Relaxed structures from a DFT study of an ordered monolayer of the thiol C10H5F17S (R-SH → RS* + H*, R = 1H,1H,2H,2H-perfluorodecyl, H* on a surface anion) on bare β-Ga2O3(010)

They can include metastable forms, forms that only their symmetry keeps from distorting, and reference structures, such as a clean host or a free molecule. Many lattices were held, and may come from another functional. Learned potentials proposed many of the starting structures, and made any amorphous part.

A slab (20 C, 34 F, 24 Ga, 10 H, 36 O and 2 S atoms), relaxed in rev-vdW-DF2 with the first 20 atoms held:
126
Lattice="2.8843 11.8541 0 -5.7975 0 0 0 0 42" pbc="T T F"
O -4.342 0.069 1.014
O -4.298 3.641 1.036
O -1.664 3.983 1
O -1.263 7.878 1
O 1.372 8.219 1.035
O 1.416 11.791 1.014
Ga -4.383 1.8 1.404
Ga -0.049 4.481 1.366
Ga -2.877 7.38 1.366
Ga 1.456 10.06 1.404
Ga -1.458 0.983 2.488
Ga -2.792 4.064 2.471
Ga -0.135 7.796 2.471
Ga -1.469 10.877 2.488
O 0.099 5.854 2.574
O -3.025 6.006 2.574
O 0.068 2.008 2.723
O -2.979 2.07 2.684
O 0.053 9.79 2.684
O -2.995 9.852 2.723
O -4.231 3.881 4.121
O -1.608 4.075 4.066
O -1.302 7.798 4.115
O -1.49 0.015 4.151
Ga 0.013 4.921 4.19
Ga -2.928 6.941 4.218
O 1.312 7.989 4.18
O -1.44 11.815 4.158
Ga -4.48 1.879 4.29
Ga 1.565 9.961 4.281
Ga -2.804 4.001 5.552
Ga -1.498 1.03 5.711
O -3.036 2.071 5.662
O 0.084 5.942 5.712
Ga -0.143 7.843 5.658
O 0.119 9.787 5.731
Ga -1.438 10.85 5.739
O 0.105 1.94 5.786
O -2.97 5.924 5.751
O -3.034 9.911 5.826
O -1.551 3.987 7.094
O -4.302 3.849 7.155
O -4.292 0.03 7.307
O -1.528 0.058 7.317
Ga -0.005 4.937 7.255
O -1.312 7.751 7.257
Ga 1.563 9.986 7.35
Ga -2.92 6.866 7.372
O 1.384 7.967 7.38
Ga -4.678 1.91 7.467
Ga -2.848 4.042 8.43
O 0.159 9.75 8.612
O -3.065 2.276 8.785
Ga -0.143 7.855 8.753
Ga -1.604 1.115 8.887
O -3.043 5.785 8.904
O 0.166 5.868 8.86
Ga -1.196 10.949 8.893
O 0.017 1.885 8.991
O -2.896 10.152 8.964
H 1.155 5.8 9.109
H -2.934 9.438 9.641
H -1.809 5.971 10.627
S 0.095 11.768 10.63
H -4.026 1.979 10.784
S -0.784 8.136 10.9
H -5.588 0.009 11.366
C -3.766 1.204 11.514
C -1.327 6.481 11.467
H -0.444 5.913 11.788
F -3.732 4.835 11.98
C -5.055 0.629 12.106
H -3.111 1.621 12.296
H -3.142 7.322 12.344
H 0.08 1.472 12.361
C -2.313 6.649 12.623
C -2.919 5.314 13.004
F 2.074 10.136 12.974
F -1.94 4.356 13.192
F -1.083 10.633 13.174
C -1.967 11.674 13.375
H -1.816 7.08 13.508
F 0.703 3.457 13.898
C 2.495 11.052 13.907
F -1.321 0.203 13.972
F 0.945 6.221 14.017
C -3.787 5.4 14.3
F -4.307 0.625 14.352
C -4.334 4.05 14.873
F 0.755 8.842 14.947
F -3.275 3.242 15.159
F -2.337 9.299 15.184
F -3.026 5.997 15.267
C -3.222 10.339 15.302
F -0.674 2.213 15.832
C 1.214 9.765 15.843
F -0.503 4.968 15.865
F 0.316 10.786 15.931
C 0.586 4.204 16.171
F -2.742 11.229 16.216
C 0.082 2.845 16.778
F -0.546 7.626 16.951
F -4.632 2.074 17.076
F -4.469 4.847 17.117
F -3.605 8.029 17.154
C 1.325 9.078 17.258
F -2.081 1.016 17.77
F -1.892 3.746 17.775
C -0.034 8.537 17.831
F -0.906 9.581 17.952
C -0.79 2.999 18.077
F 1.823 9.983 18.148
C -1.284 1.641 18.684
F -0.21 0.845 18.962
F -0.059 3.649 19.03
F -1.791 6.35 18.982
F 0.953 6.803 19.162
C 0.081 7.849 19.237
F -3.187 2.568 19.842
C -1.265 7.284 19.805
C -2.111 1.767 20.008
F -2.167 8.273 19.986
F 0.547 8.755 20.143
F -2.541 0.531 20.352
F -1.35 2.255 21.01
F -1.009 6.707 21.001

A slab (20 C, 34 F, 24 Ga, 10 H, 36 O and 2 S atoms), relaxed in rev-vdW-DF2 with the first 20 atoms held:
126
Lattice="2.8843 11.8541 0 -5.7975 0 0 0 0 42" pbc="T T F"
O -4.342 0.069 1.014
O -4.298 3.641 1.036
O -1.664 3.983 1
O -1.263 7.878 1
O 1.372 8.219 1.035
O 1.416 11.791 1.014
Ga -4.383 1.8 1.404
Ga -0.049 4.481 1.366
Ga -2.877 7.38 1.366
Ga 1.456 10.06 1.404
Ga -1.458 0.983 2.488
Ga -2.792 4.064 2.471
Ga -0.135 7.796 2.471
Ga -1.469 10.877 2.488
O 0.099 5.854 2.574
O -3.025 6.006 2.574
O 0.068 2.008 2.723
O -2.979 2.07 2.684
O 0.053 9.79 2.684
O -2.995 9.852 2.723
O -1.622 4.064 4.116
O -1.319 7.783 4.067
O 1.304 7.978 4.121
O -1.435 11.847 4.148
O -1.487 0.045 4.16
O -4.233 3.873 4.178
Ga 0.005 4.917 4.217
Ga -2.941 6.936 4.193
Ga -4.488 1.902 4.28
Ga 1.555 9.981 4.289
Ga -0.123 7.855 5.551
Ga -1.479 1.015 5.738
O -3.038 2.078 5.733
Ga -2.775 4.02 5.663
O -3.005 5.918 5.718
O 0.111 9.786 5.663
Ga -1.428 10.828 5.702
O 0.115 1.958 5.824
O 0.052 5.934 5.751
O -3.031 9.918 5.784
O -1.369 7.865 7.096
O 1.385 8.009 7.163
Ga -4.472 1.879 7.346
O -1.598 4.111 7.261
Ga -2.915 6.918 7.265
O -1.395 11.808 7.298
O 1.365 11.835 7.303
O -4.289 3.895 7.383
Ga 0.012 4.993 7.372
Ga 1.736 9.953 7.46
Ga -0.072 7.821 8.432
O -3.072 2.108 8.629
Ga -2.753 4.001 8.763
O 0.123 9.591 8.777
Ga -1.709 0.902 8.901
O -0.015 1.704 8.941
O -3.072 5.985 8.877
O 0.134 6.076 8.907
Ga -1.341 10.758 8.865
O -2.959 9.987 8.987
H -4.063 6.052 9.122
H 0.063 2.369 9.661
S -3.035 0.057 10.598
H -0.937 5.793 10.685
S -2.096 3.687 10.913
H 1.553 10.191 10.903
C -1.438 5.287 11.519
H -0.055 9.67 11.466
C 0.663 10.502 11.473
H -2.274 5.902 11.875
F 1.04 6.801 12.113
F -0.453 0.785 12.198
H 0.352 4.321 12.319
C -0.446 5.008 12.652
C 0.939 10.894 12.923
F -2.475 10.799 13.044
C 0.22 6.289 13.112
C 2.233 11.653 13.145
H 0.108 11.494 13.321
F -0.72 7.271 13.374
H -0.953 4.542 13.513
H 0.996 9.986 13.541
F -3.661 5.266 14.065
F -3.352 8.034 14.081
F -4.599 1.931 14.16
C 1.097 6.1 14.395
F -1.559 1.504 14.497
C -0.648 0.48 14.555
C 1.685 7.407 15.03
C -5.088 1.051 15.086
F -4.211 0.011 15.217
F 0.33 5.476 15.341
F 0.645 8.23 15.367
F 1.788 11.403 15.457
F -2.156 6.422 15.972
F -1.987 9.206 16.043
F -3.316 3.219 16.191
F -0.234 2.848 16.339
C -3.231 7.188 16.316
C -5.194 1.779 16.479
C -2.714 8.52 16.974
C -3.828 2.3 17.062
F -2.964 1.249 17.165
F -3.976 6.521 17.243
F 2.002 9.268 17.335
F 0.066 0.901 17.374
F -0.726 7.576 17.914
F -0.537 10.326 17.986
F -2.104 4.478 18.205
C -1.818 8.322 18.25
F 0.958 3.994 18.414
C -3.945 2.966 18.483
C -1.315 9.663 18.891
C -2.594 3.526 19.05
F -1.69 2.507 19.143
F -2.537 7.647 19.194
F -2.385 10.447 19.213
F -4.405 2.033 19.368
F 0.61 8.709 19.988
C -0.469 9.494 20.198
C -2.695 4.177 20.471
F -3.599 5.18 20.491
F -0.045 10.72 20.584
F -1.48 4.682 20.788
F -1.214 8.962 21.19
F -3.037 3.258 21.399

A slab (20 C, 34 F, 24 Ga, 10 H, 36 O and 2 S atoms), relaxed in rev-vdW-DF2 with the first 20 atoms held:
126
Lattice="2.8843 11.8541 0 -5.7975 0 0 0 0 42" pbc="T T F"
O -4.342 0.069 1.014
O -4.298 3.641 1.036
O -1.664 3.983 1
O -1.263 7.878 1
O 1.372 8.219 1.035
O 1.416 11.791 1.014
Ga -4.383 1.8 1.404
Ga -0.049 4.481 1.366
Ga -2.877 7.38 1.366
Ga 1.456 10.06 1.404
Ga -1.458 0.983 2.488
Ga -2.792 4.064 2.471
Ga -0.135 7.796 2.471
Ga -1.469 10.877 2.488
O 0.099 5.854 2.574
O -3.025 6.006 2.574
O 0.068 2.008 2.723
O -2.979 2.07 2.684
O 0.053 9.79 2.684
O -2.995 9.852 2.723
O -1.624 4.064 4.116
O -1.321 7.784 4.066
O 1.304 7.978 4.121
O -1.435 11.847 4.148
O -1.487 0.045 4.159
O -4.234 3.873 4.178
Ga 0.004 4.916 4.215
Ga -2.942 6.936 4.193
Ga -4.488 1.901 4.281
Ga 1.556 9.981 4.289
Ga -0.126 7.857 5.549
Ga -1.48 1.015 5.738
O -3.04 2.077 5.732
Ga -2.777 4.019 5.663
O -3.004 5.919 5.719
O 0.053 5.937 5.747
O 0.111 9.786 5.664
Ga -1.428 10.829 5.703
O 0.114 1.957 5.824
O -3.031 9.919 5.784
O -1.37 7.866 7.096
O 1.387 8.011 7.164
Ga -4.477 1.88 7.349
O -1.592 4.108 7.255
Ga -2.915 6.918 7.267
O -1.401 11.808 7.3
O 1.357 11.834 7.301
O -4.285 3.896 7.378
Ga 0.017 4.992 7.364
Ga 1.733 9.954 7.458
Ga -0.071 7.823 8.43
O -3.075 2.11 8.628
Ga -2.742 3.999 8.761
O 0.116 9.591 8.784
Ga -1.716 0.897 8.901
O -0.024 1.706 8.943
O -3.064 5.98 8.878
O 0.144 6.077 8.894
Ga -1.351 10.757 8.866
O -2.973 9.995 8.992
H -4.056 6.048 9.123
H 0.017 2.396 9.643
S -3.065 0.07 10.594
H -0.856 5.757 10.641
S -2.044 3.676 10.899
H 1.529 10.222 10.957
C -1.342 5.262 11.489
H -0.087 9.681 11.471
C 0.618 10.524 11.497
H -2.158 5.891 11.865
F 1.239 6.66 11.943
F -0.606 0.871 12.247
H 0.434 4.245 12.263
C -0.323 4.975 12.597
C 0.414 6.243 12.979
C 0.843 10.924 12.953
F -2.575 10.933 13.137
F -0.473 7.285 13.2
C 2.096 11.742 13.199
H -0.026 11.484 13.335
H -0.817 4.563 13.492
H 0.931 10.019 13.571
F -3.136 7.991 13.838
F -3.481 5.21 13.955
F -4.864 2.108 14.203
C 1.303 6.084 14.259
F -1.817 1.546 14.532
C -0.847 0.577 14.601
C -3.872 7.405 14.829
C -5.333 1.235 15.144
F 0.536 5.522 15.241
F 0.901 8.247 15.168
F -4.406 0.248 15.333
F 1.635 11.477 15.498
F -1.736 9.239 15.722
F -1.9 6.438 15.766
C -2.961 7.225 16.101
F -0.533 3.081 16.279
F -3.552 3.317 16.266
C 0.273 2.003 16.506
C -2.428 8.579 16.698
F -3.688 6.599 17.07
F -3.503 9.329 17.067
C -4.193 2.515 17.167
F -0.346 1.164 17.387
F -3.398 1.443 17.451
F -0.431 7.651 17.644
F -0.161 10.377 17.551
C -1.5 8.438 17.959
F 0.677 4.455 18.209
F -2.28 4.42 18.35
C -4.409 3.326 18.497
C -0.959 9.81 18.499
F -2.006 10.649 18.753
F -2.208 7.837 18.959
C -3.084 3.746 19.223
F -5.13 2.561 19.369
F -2.432 2.625 19.648
F 0.9 8.845 19.697
C -0.126 9.716 19.822
F -3.899 5.821 20.15
F 0.376 10.943 20.09
C -3.285 4.663 20.475
F -0.905 9.332 20.854
F -2.064 4.951 20.984
F -4.013 4.031 21.421

A slab (10 C, 17 F, 24 Ga, 5 H, 36 O and 1 S atoms), relaxed in rev-vdW-DF2 with the first 20 atoms held:
93
Lattice="2.8843 11.8541 0 -5.7975 0 0 0 0 42" pbc="T T F"
O -4.342 0.069 1.014
O -4.298 3.641 1.036
O -1.664 3.983 1
O -1.263 7.878 1
O 1.372 8.219 1.035
O 1.416 11.791 1.014
Ga -4.383 1.8 1.404
Ga -0.049 4.481 1.366
Ga -2.877 7.38 1.366
Ga 1.456 10.06 1.404
Ga -1.458 0.983 2.488
Ga -2.792 4.064 2.471
Ga -0.135 7.796 2.471
Ga -1.469 10.877 2.488
O 0.099 5.854 2.574
O -3.025 6.006 2.574
O 0.068 2.008 2.723
O -2.979 2.07 2.684
O 0.053 9.79 2.684
O -2.995 9.852 2.723
O -4.236 3.873 4.148
O -1.601 4.075 4.074
O -1.318 7.784 4.078
O 1.308 7.986 4.141
O -1.496 0.03 4.155
Ga 0.018 4.931 4.212
Ga -2.941 6.939 4.198
O -1.438 11.832 4.16
Ga -4.498 1.88 4.309
Ga 1.563 9.981 4.303
Ga -2.787 3.992 5.554
Ga -0.127 7.866 5.567
Ga -1.516 0.996 5.739
O -3.036 2.084 5.702
O -3.002 5.905 5.723
O 0.058 5.95 5.741
O 0.101 9.783 5.696
Ga -1.43 10.857 5.743
O 0.09 1.915 5.823
O -3.032 9.933 5.814
O -4.379 3.865 7.246
O -1.598 4.103 7.166
O -1.343 7.799 7.153
O 1.404 7.985 7.203
Ga -2.911 6.898 7.283
O 1.317 11.847 7.332
Ga -0.025 5.028 7.361
O -1.392 11.843 7.35
Ga -4.726 1.864 7.516
Ga 1.748 9.972 7.501
Ga -2.912 3.998 8.45
Ga -0.039 7.821 8.485
O -3.104 2.228 8.779
O 0.168 9.597 8.796
Ga -1.668 1.022 8.902
O -3.094 5.833 8.9
O 0.165 6.05 8.932
Ga -1.318 10.752 8.898
O -0.093 1.897 8.989
O -2.888 9.896 8.965
H -4.117 5.941 9.128
H -4.523 1.636 10.572
S 0.01 11.717 10.625
F -4.234 4.037 10.895
H -2.098 2.54 11.322
C -3.859 1.234 11.351
F -1.888 5.056 11.802
C -2.969 2.319 11.962
F 1.327 6.41 11.976
H -4.468 0.753 12.126
C -3.742 3.612 12.124
F -2.253 7.813 12.121
C -2.883 4.776 12.707
F -2.923 10.45 12.788
H -2.582 2.023 12.948
F -4.843 3.439 12.939
C -3.658 6.098 13.027
C -2.73 7.337 13.309
F 1.087 8.662 13.466
F -0.55 1.039 13.837
F -2.302 4.325 13.863
C -3.488 8.497 14.047
C -2.741 9.877 14.015
F 1.363 5.877 14.13
F -1.678 6.943 14.083
F -1.406 9.672 14.207
F -4.368 0.599 14.698
C 0.092 0.505 14.903
C 2.553 10.871 15.118
F 1.187 10.844 15.161
F -3.661 8.138 15.354
F -0.231 1.221 15.998
F -2.751 10.482 16.326

A slab (10 C, 17 F, 24 Ga, 5 H, 36 O and 1 S atoms), relaxed in rev-vdW-DF2 with the first 20 atoms held:
93
Lattice="2.8843 11.8541 0 -5.7975 0 0 0 0 42" pbc="T T F"
O -4.342 0.069 1.014
O -4.298 3.641 1.036
O -1.664 3.983 1
O -1.263 7.878 1
O 1.372 8.219 1.035
O 1.416 11.791 1.014
Ga -4.383 1.8 1.404
Ga -0.049 4.481 1.366
Ga -2.877 7.38 1.366
Ga 1.456 10.06 1.404
Ga -1.458 0.983 2.488
Ga -2.792 4.064 2.471
Ga -0.135 7.796 2.471
Ga -1.469 10.877 2.488
O 0.099 5.854 2.574
O -3.025 6.006 2.574
O 0.068 2.008 2.723
O -2.979 2.07 2.684
O 0.053 9.79 2.684
O -2.995 9.852 2.723
O -1.478 0.003 4.132
O -1.624 4.103 4.088
O -1.332 7.779 4.095
O -1.41 11.833 4.142
O -4.234 3.898 4.154
Ga 0.006 4.948 4.214
Ga -2.954 6.914 4.247
O 1.292 7.964 4.164
Ga -4.485 1.895 4.266
Ga 1.581 9.937 4.272
Ga -2.793 4.033 5.598
Ga -0.21 7.854 5.635
Ga -1.502 1.024 5.674
O -3.058 2.066 5.679
O 0.057 5.957 5.75
O 0.181 9.751 5.726
O -2.917 9.859 5.725
Ga -1.336 10.839 5.704
O 0.085 1.954 5.758
O -2.982 5.968 5.839
O -1.548 3.887 7.107
O -4.253 0.022 7.238
O -4.31 3.824 7.213
O 1.304 11.797 7.196
Ga -4.547 1.907 7.313
Ga -0.039 4.927 7.316
O -1.323 7.9 7.271
Ga 1.914 9.968 7.337
Ga -2.909 6.894 7.511
O 1.407 8.109 7.512
Ga -2.848 4.053 8.495
Ga -0.089 7.595 8.695
Ga -1.751 0.886 8.819
O -3.04 2.22 8.785
O 0.238 5.821 8.835
O 0.064 1.344 9.012
O -2.721 5.787 8.964
O -3.086 10.178 9.013
Ga -1.89 11.531 9.025
O -0.127 11.6 9.812
H 0.17 10.72 10.177
S -0.51 8.616 10.616
H -0.743 5.748 10.764
F -0.895 3.374 11.172
H 1.35 7.175 11.272
C 0.35 7.379 11.679
F -4.276 4.781 11.837
C -0.48 6.095 11.774
F -4.541 2.044 11.889
F -2.281 11.184 12.117
F -1.403 0.936 12.322
H -1.412 6.26 12.338
C -0.451 3.624 12.45
C 0.297 4.994 12.454
H 0.462 7.86 12.659
F -2.88 8.621 12.845
C 0.408 2.393 12.903
C -0.441 1.129 13.277
F -1.547 3.728 13.265
C -2.496 11.668 13.382
F 0.572 5.328 13.771
F 1.304 10.453 13.831
F -4.178 0.104 13.952
F -4.651 2.741 13.996
C -2.535 9.128 14.061
F -1.173 9.245 14.119
C -3.187 10.54 14.224
F -1.053 1.347 14.476
F -2.501 6.866 14.764
C -2.959 8.081 15.143
F 1.49 8.03 15.246
F -3.139 10.884 15.543
F -2.434 8.382 16.347

A slab (10 C, 17 F, 24 Ga, 5 H, 36 O and 1 S atoms), relaxed in rev-vdW-DF2 with the first 20 atoms held:
93
Lattice="2.8843 11.8541 0 -5.7975 0 0 0 0 42" pbc="T T F"
O -4.342 0.069 1.014
O -4.298 3.641 1.036
O -1.664 3.983 1
O -1.263 7.878 1
O 1.372 8.219 1.035
O 1.416 11.791 1.014
Ga -4.383 1.8 1.404
Ga -0.049 4.481 1.366
Ga -2.877 7.38 1.366
Ga 1.456 10.06 1.404
Ga -1.458 0.983 2.488
Ga -2.792 4.064 2.471
Ga -0.135 7.796 2.471
Ga -1.469 10.877 2.488
O 0.099 5.854 2.574
O -3.025 6.006 2.574
O 0.068 2.008 2.723
O -2.979 2.07 2.684
O 0.053 9.79 2.684
O -2.995 9.852 2.723
O -4.236 3.874 4.146
O -1.6 4.076 4.073
O -1.32 7.784 4.078
O 1.307 7.985 4.14
O -1.496 0.03 4.154
Ga 0.018 4.932 4.212
Ga -2.941 6.939 4.197
O -1.438 11.831 4.16
Ga -4.499 1.88 4.309
Ga 1.563 9.981 4.303
Ga -2.787 3.992 5.551
Ga -0.129 7.869 5.566
Ga -1.516 0.998 5.736
O -3.035 2.086 5.699
O -3.005 5.905 5.722
O 0.056 5.952 5.74
O 0.101 9.784 5.696
Ga -1.43 10.858 5.744
O 0.091 1.915 5.825
O -3.032 9.932 5.814
O -4.385 3.864 7.246
O -1.599 4.102 7.163
O -1.346 7.801 7.153
O 1.4 7.988 7.205
Ga -2.914 6.9 7.282
O -1.389 11.843 7.349
O 1.319 11.848 7.327
Ga -0.029 5.03 7.36
Ga -4.727 1.862 7.521
Ga 1.749 9.974 7.499
Ga -2.917 3.997 8.444
Ga -0.043 7.824 8.487
O -3.101 2.228 8.776
O 0.164 9.599 8.804
Ga -1.661 1.021 8.897
O -3.1 5.832 8.895
O 0.159 6.053 8.93
Ga -1.321 10.759 8.903
O -0.083 1.886 9.001
O -2.889 9.899 8.964
H -4.121 5.941 9.126
S 0.036 11.717 10.616
H -4.491 1.634 10.667
F -4.284 4.014 10.945
H -2.041 2.618 11.167
C -3.755 1.258 11.394
F -1.876 5.099 11.622
F 1.458 6.51 11.777
C -2.833 2.374 11.895
C -3.653 3.63 12.125
F 2.014 9.215 12.104
H -4.28 0.803 12.242
F -1.77 7.614 12.4
C -2.809 4.855 12.598
H -2.336 2.107 12.839
C -3.622 6.164 12.89
F 2.41 11.758 12.862
F -4.657 3.39 13.039
C -2.771 7.416 13.305
C -3.631 8.741 13.371
F -2.147 4.505 13.746
F 1.309 5.887 13.909
F 0.935 8.466 13.892
F -1.658 9.972 13.894
C 2.162 11.268 14.113
C -2.973 9.858 14.252
F 0.812 11.161 14.279
F -2.213 7.174 14.528
F -0.788 1.676 14.815
F -4.666 0.628 15.048
C -0.213 0.489 15.13
F -3.047 9.49 15.564
F -0.548 0.174 16.395
